Relaxed structures from a DFT study of Au on Al's site at the Al core of the 30° Shockley partial in AlSb (F-43m)

They can include metastable forms and reference structures, such as a clean host or a free molecule. Learned potentials proposed many of the starting structures, and made any amorphous part.

The defect in the dipole's cell (Al287AuSb288, charge -2), relaxed in r2SCAN:
576
Lattice="23.3494 -21.4254 1.0394 22.1577 21.4254 -0.9375 0 0 17.4789" pbc="T T T"
Sb 13.613 10.264 -0.405
Al 31.294 11.139 -0.327
Al 16.154 11.162 -0.263
Sb 18.733 6.684 -0.212
Sb 26.313 6.665 -0.178
Al 28.83 7.55 -0.236
Al 21.262 7.567 -0.176
Sb 21.229 10.24 -0.19
Sb 28.791 10.224 -0.24
Al 23.753 11.125 -0.184
Sb 16.167 13.833 -0.236
Al 18.703 14.715 -0.155
Al 26.269 14.688 -0.178
Al 18.804 4.015 -0.14
Al 26.393 3.991 -0.118
Sb 23.752 13.8 -0.145
Sb 18.764 17.388 -0.061
Sb 26.299 17.364 -0.094
Al 24.006 0.431 0.038
Al 16.573 0.462 0.046
Al 21.299 18.275 -0.036
Sb 14.118 -0.484 0.136
Al 29.272 -3.127 0.245
Al 14.141 -3.166 0.3
Sb 34.462 -3.901 0.365
Al 11.683 -6.866 0.502
Al 34.418 -6.558 0.497
Sb 11.712 -4.235 0.509
Sb 9.135 -7.63 0.644
Al 6.64 -3.149 0.774
Au 36.989 -3.091 0.896
Sb 6.696 -0.455 0.934
Al 4.243 0.486 1.048
Sb 44.887 -0.466 1.171
Al 42.372 0.425 1.242
Sb 4.606 3.143 1.322
Sb 37.199 -0.437 1.427
Al 7.173 4.018 1.394
Sb 7.239 6.696 1.493
Al 37.585 4.072 1.625
Sb 37.619 6.741 1.663
Al 9.791 7.565 1.698
Al 12.349 11.217 1.749
Sb 12.44 3.079 1.824
Sb 35.066 3.284 1.823
Al 32.59 7.616 1.809
Sb 32.567 10.28 1.834
Sb 14.912 6.69 1.864
Sb 30.097 6.674 1.94
Sb 17.429 10.25 1.932
Sb 10.436 -0.666 1.999
Al 14.969 4.015 1.95
Al 30.171 3.994 2.003
Sb 22.529 6.671 2.016
Al 17.451 7.578 1.957
Al 25.051 7.555 2.007
Sb 25.014 10.229 1.996
Al 19.96 11.139 1.992
Al 27.531 11.113 1.953
Sb 19.973 13.813 2.029
Sb 27.521 13.785 1.988
Sb 32.778 -0.456 2.12
Sb 20.079 3.114 2.066
Sb 27.66 3.102 2.069
Al 22.604 3.998 2.08
Al 22.498 14.701 2.05
Sb 22.555 17.377 2.14
Al 25.075 18.28 2.117
Sb 25.307 -0.46 2.217
Al 20.241 0.446 2.242
Al 27.825 0.427 2.177
Sb 17.731 -0.448 2.291
Al 12.82 0.454 2.253
Sb 20.392 -18.308 2.403
Al 22.905 -17.398 2.363
Sb 22.988 -14.719 2.445
Al 22.99 -6.688 2.446
Sb 22.926 -4.015 2.372
Al 17.877 -3.12 2.403
Al 25.45 -3.132 2.376
Al 17.968 -13.804 2.511
Al 25.513 -13.826 2.453
Sb 17.975 -11.131 2.537
Sb 25.543 -11.148 2.482
Al 28.076 -10.258 2.526
Al 20.491 -10.247 2.485
Sb 20.468 -7.573 2.466
Sb 28.071 -7.581 2.495
Sb 15.376 -4.029 2.499
Sb 30.556 -4.002 2.475
Al 33.111 -3.104 2.466
Al 15.419 -6.705 2.551
Al 30.607 -6.678 2.563
Al 10.398 -3.28 2.62
Al 35.106 0.732 2.596
Sb 33.172 -11.168 2.681
Al 12.935 -10.288 2.678
Sb 12.92 -7.623 2.712
Sb 35.727 -7.519 2.709
Al 7.871 -6.755 2.843
Sb 7.886 -4.09 2.907
Al 38.28 -6.635 2.995
Al 8.16 0.462 3.003
Sb 38.33 -3.995 3.05
Al 40.852 -3.17 3.202
Sb 3.076 -0.461 3.24
Al 0.577 0.452 3.303
Sb 41.136 -0.483 3.415
Al 38.635 0.421 3.488
Sb 8.5 3.087 3.562
Sb 38.81 3.122 3.773
Al 11.077 3.921 3.941
Sb 11.076 6.623 3.913
Al 36.367 7.611 3.866
Al 33.871 4.186 4.016
Sb 33.826 6.828 4.007
Al 13.61 7.57 4.024
Sb 13.614 10.261 3.96
Al 31.309 11.138 4.039
Al 28.838 7.562 4.129
Sb 28.799 10.237 4.127
Al 16.161 11.138 4.117
Sb 16.18 13.807 4.138
Sb 16.257 3.116 4.176
Sb 31.431 3.101 4.177
Al 18.795 4.003 4.232
Al 26.395 3.993 4.246
Sb 18.726 6.675 4.157
Sb 26.323 6.668 4.188
Al 21.257 7.563 4.194
Sb 21.232 10.237 4.177
Al 23.756 11.127 4.185
Sb 23.766 13.804 4.221
Al 18.711 14.703 4.225
Al 26.286 14.697 4.19
Al 31.542 0.398 4.314
Sb 23.88 3.106 4.273
Sb 18.795 17.377 4.332
Sb 26.342 17.378 4.27
Sb 21.539 -0.455 4.414
Sb 29.029 -0.462 4.408
Al 24.046 0.435 4.393
Al 16.408 0.454 4.443
Al 21.316 18.276 4.352
Sb 24.16 -18.292 4.541
Al 21.66 -3.126 4.549
Al 19.144 -17.393 4.606
Al 26.694 -17.385 4.554
Sb 26.779 -14.708 4.641
Al 21.73 -13.819 4.637
Sb 24.257 -7.579 4.641
Sb 19.148 -4.017 4.584
Sb 26.721 -4.022 4.587
Al 29.251 -3.128 4.62
Sb 13.878 -0.465 4.562
Sb 19.216 -14.712 4.679
Al 29.318 -13.817 4.707
Sb 21.75 -11.141 4.668
Sb 29.361 -11.136 4.724
Al 16.718 -10.253 4.733
Al 24.273 -10.254 4.663
Sb 16.695 -7.582 4.721
Al 19.207 -6.69 4.653
Al 26.788 -6.696 4.665
Sb 34.506 -3.893 4.741
Al 14.097 -3.136 4.673
Sb 14.212 -11.156 4.832
Al 31.904 -10.236 4.838
Sb 31.924 -7.545 4.775
Al 11.624 -6.694 4.879
Al 34.467 -6.589 4.862
Sb 11.59 -3.995 4.892
Sb 9.129 -7.617 5.012
Al 6.706 -3.154 5.138
Al 37.117 -3.12 5.229
Sb 6.974 -0.471 5.244
Al 35.124 0.72 5.215
Al 4.441 0.455 5.378
Sb 44.819 -0.463 5.57
Al 42.312 0.441 5.636
Sb 37.434 -0.476 5.715
Sb 4.637 3.129 5.681
Al 7.192 4.009 5.743
Sb 7.249 6.691 5.85
Al 37.608 4.09 5.967
Sb 37.625 6.753 6.036
Sb 35.119 3.236 6.141
Al 9.797 7.561 6.059
Al 12.351 11.192 6.12
Sb 12.399 3.052 6.217
Sb 14.9 6.669 6.237
Al 32.58 7.633 6.216
Sb 32.563 10.292 6.221
Al 14.946 3.987 6.328
Al 30.157 4 6.341
Sb 30.09 6.68 6.31
Al 17.445 7.553 6.332
Sb 17.435 10.225 6.305
Al 27.532 11.108 6.323
Sb 20.086 3.112 6.431
Sb 27.648 3.105 6.44
Al 22.608 3.997 6.447
Sb 22.532 6.669 6.383
Al 25.054 7.552 6.372
Sb 25.015 10.225 6.363
Al 19.965 11.123 6.362
Sb 19.987 13.798 6.398
Sb 27.517 13.779 6.363
Al 22.511 14.695 6.417
Sb 32.968 -0.393 6.468
Sb 22.583 17.372 6.508
Al 25.098 18.285 6.477
Sb 17.76 -0.454 6.591
Sb 25.274 -0.463 6.609
Al 20.263 0.445 6.573
Al 27.78 0.43 6.577
Al 22.902 -17.393 6.737
Sb 20.383 -18.3 6.777
Sb 22.985 -14.714 6.815
Al 25.51 -13.814 6.824
Sb 20.466 -7.573 6.843
Al 22.987 -6.69 6.821
Sb 15.376 -4.035 6.84
Sb 22.92 -4.017 6.751
Sb 30.597 -3.984 6.83
Al 17.876 -3.125 6.756
Al 25.442 -3.133 6.752
Al 12.664 0.434 6.805
Al 17.976 -13.803 6.879
Sb 17.976 -11.13 6.912
Sb 25.548 -11.137 6.851
Al 20.492 -10.247 6.859
Al 28.083 -10.247 6.898
Sb 28.085 -7.568 6.863
Al 15.423 -6.709 6.906
Al 30.626 -6.666 6.935
Al 33.145 -3.05 6.853
Sb 33.172 -11.17 7.049
Al 12.933 -10.291 7.015
Sb 12.922 -7.628 7.008
Sb 35.719 -7.541 7.097
Al 7.868 -6.766 7.222
Al 10.374 -3.275 7.195
Sb 7.866 -4.105 7.312
Al 38.273 -6.687 7.352
Sb 38.312 -4.007 7.474
Sb 3.126 -0.453 7.535
Al 40.87 -3.139 7.557
Al 0.622 0.456 7.622
Al 8 0.49 7.559
Sb 10.369 -0.658 7.812
Sb 41.053 -0.457 7.827
Al 38.535 0.462 7.963
Sb 8.462 3.118 7.953
Sb 38.783 3.143 8.144
Al 36.36 7.618 8.237
Al 11.055 3.935 8.323
Sb 11.066 6.633 8.286
Sb 13.614 10.256 8.333
Al 33.876 4.052 8.354
Sb 33.851 6.728 8.361
Al 13.608 7.566 8.395
Al 31.292 11.141 8.416
Sb 16.278 3.115 8.542
Sb 31.396 3.128 8.535
Sb 18.738 6.672 8.526
Al 28.828 7.55 8.503
Sb 21.236 10.233 8.549
Sb 28.79 10.225 8.5
Al 16.161 11.133 8.473
Sb 16.187 13.81 8.499
Al 31.62 0.459 8.613
Sb 23.873 3.104 8.647
Al 18.806 4.005 8.599
Al 26.39 3.993 8.62
Sb 26.311 6.667 8.561
Al 21.265 7.561 8.563
Al 23.759 11.12 8.555
Sb 23.761 13.795 8.594
Al 18.725 14.699 8.583
Al 26.276 14.687 8.561
Sb 26.311 17.363 8.645
Sb 29.103 -0.452 8.743
Sb 18.797 17.375 8.682
Al 21.331 18.278 8.707
Sb 21.489 -0.453 8.796
Al 24.003 0.432 8.775
Al 16.573 0.46 8.785
Sb 24.174 -18.291 8.903
Al 26.707 -17.387 8.911
Sb 26.744 -4.014 8.949
Al 21.64 -3.124 8.919
Sb 14.118 -0.485 8.875
Al 19.141 -17.402 8.982
Sb 26.784 -14.71 9.001
Al 21.726 -13.824 9.01
Sb 21.752 -11.145 9.038
Al 24.276 -10.254 9.034
Sb 24.265 -7.577 9.009
Al 19.192 -6.688 9.024
Al 26.796 -6.69 9.033
Sb 19.126 -4.013 8.956
Al 14.14 -3.167 9.039
Al 29.281 -3.121 8.982
Sb 19.209 -14.719 9.052
Al 29.326 -13.829 9.07
Sb 29.362 -11.145 9.092
Al 16.704 -10.255 9.104
Sb 16.677 -7.58 9.094
Sb 34.467 -3.903 9.141
Sb 14.187 -11.135 9.203
Al 31.904 -10.246 9.211
Sb 31.917 -7.553 9.152
Al 11.683 -6.865 9.242
Sb 11.711 -4.235 9.249
Al 34.457 -6.605 9.252
Sb 9.134 -7.628 9.385
Al 6.65 -3.148 9.513
Al 37.037 -3.073 9.647
Sb 6.697 -0.455 9.674
Al 4.246 0.487 9.789
Sb 44.895 -0.463 9.912
Al 42.386 0.437 9.983
Sb 37.201 -0.411 10.125
Sb 4.608 3.144 10.062
Al 7.174 4.017 10.134
Sb 7.238 6.696 10.233
Al 37.581 4.067 10.366
Sb 37.616 6.735 10.402
Al 9.79 7.558 10.438
Al 12.35 11.184 10.495
Sb 12.44 3.078 10.563
Sb 35.072 3.249 10.558
Sb 14.913 6.685 10.604
Al 32.588 7.615 10.551
Sb 32.566 10.279 10.575
Sb 10.437 -0.666 10.739
Al 14.969 4.011 10.689
Al 30.166 3.995 10.744
Sb 30.095 6.674 10.68
Al 17.455 7.562 10.693
Al 25.051 7.554 10.748
Sb 17.439 10.232 10.665
Sb 25.015 10.227 10.738
Al 19.968 11.129 10.73
Al 27.532 11.112 10.694
Sb 27.522 13.785 10.73
Sb 20.079 3.112 10.809
Sb 27.656 3.104 10.808
Al 22.603 3.997 10.821
Sb 22.529 6.669 10.758
Sb 19.984 13.803 10.77
Al 22.508 14.696 10.788
Sb 32.744 -0.461 10.86
Al 27.817 0.429 10.917
Sb 22.575 17.372 10.879
Al 25.09 18.28 10.855
Sb 25.302 -0.46 10.955
Sb 17.731 -0.448 11.03
Al 20.241 0.445 10.983
Al 12.821 0.453 10.992
Sb 20.396 -18.303 11.144
Al 22.913 -17.396 11.103
Sb 22.921 -4.017 11.108
Al 17.875 -3.121 11.143
Al 25.444 -3.132 11.109
Sb 22.988 -14.718 11.184
Al 25.515 -13.825 11.192
Sb 25.545 -11.147 11.221
Al 20.489 -10.252 11.224
Sb 20.466 -7.577 11.204
Sb 28.073 -7.581 11.234
Al 22.987 -6.69 11.184
Sb 15.374 -4.029 11.24
Sb 30.568 -4.008 11.21
Al 17.968 -13.812 11.251
Sb 17.973 -11.138 11.276
Al 28.079 -10.258 11.266
Al 15.418 -6.705 11.291
Al 30.612 -6.685 11.315
Al 33.109 -3.088 11.275
Sb 33.168 -11.173 11.425
Al 12.932 -10.286 11.419
Al 10.4 -3.28 11.362
Al 35.062 0.706 11.376
Sb 12.918 -7.622 11.453
Sb 35.719 -7.549 11.475
Al 7.872 -6.753 11.584
Sb 7.888 -4.089 11.649
Al 38.277 -6.699 11.716
Al 8.161 0.461 11.744
Sb 38.323 -4.024 11.798
Al 40.885 -3.155 11.918
Sb 3.076 -0.461 11.981
Al 0.576 0.452 12.05
Sb 41.145 -0.48 12.152
Al 38.638 0.377 12.285
Sb 8.5 3.086 12.302
Sb 38.798 3.091 12.504
Al 36.364 7.608 12.606
Al 11.077 3.919 12.681
Sb 11.075 6.62 12.653
Sb 33.828 6.81 12.741
Sb 13.613 10.252 12.707
Al 33.874 4.165 12.756
Al 13.61 7.563 12.765
Al 16.161 11.128 12.835
Al 31.307 11.14 12.779
Sb 16.256 3.117 12.917
Sb 31.427 3.098 12.916
Sb 18.726 6.676 12.9
Sb 26.321 6.668 12.929
Al 21.257 7.562 12.935
Al 28.836 7.562 12.87
Sb 21.231 10.236 12.92
Sb 28.798 10.237 12.868
Al 23.756 11.126 12.926
Sb 16.183 13.794 12.864
Al 26.285 14.696 12.931
Sb 23.878 3.106 13.014
Al 18.794 4.003 12.974
Al 26.393 3.993 12.989
Sb 23.766 13.803 12.964
Al 18.711 14.702 12.953
Sb 26.343 17.377 13.014
Sb 29.018 -0.466 13.145
Al 24.045 0.435 13.134
Al 31.528 0.396 13.074
Sb 18.787 17.374 13.06
Al 21.31 18.273 13.072
Sb 21.538 -0.455 13.155
Al 16.408 0.454 13.183
Sb 24.161 -18.293 13.283
Al 19.139 -17.412 13.349
Al 26.695 -17.387 13.294
Sb 19.147 -4.018 13.323
Sb 26.712 -4.027 13.314
Al 21.659 -3.127 13.288
Sb 13.879 -0.465 13.303
Sb 19.208 -14.727 13.42
Sb 26.778 -14.71 13.381
Al 21.724 -13.829 13.378
Al 29.317 -13.82 13.447
Sb 21.745 -11.149 13.406
Al 24.269 -10.259 13.401
Sb 24.252 -7.584 13.378
Al 19.206 -6.691 13.392
Al 26.782 -6.7 13.403
Al 14.098 -3.135 13.414
Al 29.239 -3.133 13.354
Sb 29.359 -11.139 13.465
Al 16.717 -10.257 13.472
Sb 16.695 -7.585 13.46
Sb 31.92 -7.552 13.524
Sb 34.487 -3.9 13.523
Sb 14.21 -11.159 13.569
Al 31.902 -10.243 13.586
Al 11.624 -6.693 13.62
Al 34.463 -6.601 13.633
Sb 11.591 -3.995 13.634
Sb 9.129 -7.616 13.753
Al 6.707 -3.154 13.88
Al 37.103 -3.136 14.021
Sb 6.974 -0.471 13.984
Al 35.124 0.687 13.994
Al 4.44 0.454 14.119
Sb 44.808 -0.467 14.308
Al 42.296 0.43 14.41
Sb 4.636 3.127 14.421
Sb 37.433 -0.497 14.501
Al 7.191 4.007 14.483
Sb 7.247 6.687 14.59
Al 37.607 4.076 14.71
Sb 37.622 6.742 14.769
Al 9.794 7.559 14.8
Sb 35.118 3.218 14.883
Al 32.581 7.629 14.949
Al 12.346 11.2 14.863
Sb 12.399 3.053 14.957
Sb 14.899 6.67 14.98
Sb 30.09 6.679 15.049
Sb 17.425 10.241 15.043
Sb 32.564 10.289 14.956
Al 14.946 3.989 15.069
Al 30.157 3.999 15.085
Sb 22.531 6.671 15.125
Al 17.441 7.567 15.069
Al 25.053 7.553 15.114
Sb 25.013 10.227 15.106
Al 19.958 11.132 15.1
Al 27.53 11.108 15.064
Sb 19.975 13.806 15.139
Sb 27.515 13.78 15.104
Sb 32.952 -0.424 15.208
Sb 20.085 3.114 15.174
Sb 27.649 3.102 15.179
Al 22.608 3.998 15.189
Al 22.5 14.699 15.155
Sb 22.564 17.375 15.244
Al 25.084 18.284 15.214
Sb 17.761 -0.453 15.332
Sb 25.274 -0.464 15.348
Al 20.263 0.446 15.314
Al 27.781 0.427 15.323
Sb 20.378 -18.307 15.521
Al 22.896 -17.398 15.478
Sb 22.92 -4.018 15.488
Al 17.879 -3.125 15.496
Al 25.443 -3.135 15.488
Al 12.664 0.435 15.545
Sb 22.98 -14.719 15.556
Al 17.973 -13.808 15.62
Al 25.505 -13.82 15.564
Sb 17.974 -11.134 15.65
Sb 25.541 -11.143 15.59
Al 28.075 -10.254 15.638
Al 20.49 -10.25 15.598
Sb 20.465 -7.575 15.581
Sb 28.073 -7.577 15.601
Al 15.424 -6.71 15.645
Al 22.986 -6.692 15.559
Sb 15.378 -4.035 15.58
Sb 30.556 -3.995 15.555
Sb 12.923 -7.629 15.747
Al 30.61 -6.674 15.682
Al 33.102 -3.089 15.652
Sb 33.169 -11.175 15.793
Al 12.934 -10.292 15.754
Sb 35.721 -7.541 15.852
Al 10.372 -3.275 15.936
Al 7.866 -6.766 15.963
Al 38.281 -6.663 16.067
Sb 7.864 -4.104 16.055
Sb 38.288 -4.034 16.211
Al 40.808 -3.166 16.275
Sb 3.12 -0.455 16.273
Al 8 0.49 16.299
Al 0.614 0.449 16.363
Sb 10.369 -0.658 16.551
Sb 41.02 -0.476 16.578
Sb 8.461 3.118 16.693
Al 38.505 0.465 16.787
Sb 38.791 3.152 16.881
Sb 11.066 6.635 17.026
Al 36.363 7.615 16.975
Al 11.054 3.937 17.063
Al 33.874 4.058 17.095
Sb 33.852 6.733 17.095
Al 13.606 7.575 17.136
Sb 16.278 3.118 17.283
Sb 31.398 3.124 17.274
Al 31.633 0.455 17.365
Sb 23.875 3.103 17.386
Sb 21.491 -0.453 17.536
Sb 29.11 -0.455 17.483
Sb 24.168 -18.297 17.643
Al 26.7 -17.393 17.65
Al 19.139 -17.392 17.725
Sb 26.777 -14.718 17.74
Sb 24.263 -7.577 17.749
Sb 19.13 -4.013 17.695
Sb 26.736 -4.015 17.689
Al 21.645 -3.125 17.659
Sb 19.213 -14.711 17.793
Al 21.727 -13.82 17.75
Al 29.317 -13.838 17.809
Sb 29.35 -11.158 17.831
Sb 21.753 -11.142 17.777
Al 16.705 -10.254 17.843
Al 24.276 -10.253 17.774
Sb 16.678 -7.58 17.833
Al 19.193 -6.688 17.764
Al 26.793 -6.69 17.773
Sb 14.189 -11.137 17.94
Sb 31.902 -7.574 17.887
Al 31.886 -10.255 17.95
